Computed values

Crystal & Space group & System & Functional & Remark & Isotropic ³¹P hyperfine coupling a [MHz] & Axial ³¹P hyperfine coupling b (A∥ = a + 2b) [MHz] \\
\hline
zinc-blende GaP & F-43m & N on P's site next to a vacancy of Ga, charge -2, spin 1/2, about C1 symmetry, nucleus: P with 4 Ga at 2.36 to 2.41 Å, 3.96 Å from the atom with the most spin & HSE06 & the isotropic part lacks core polarization & 39.1 & 15.8 \\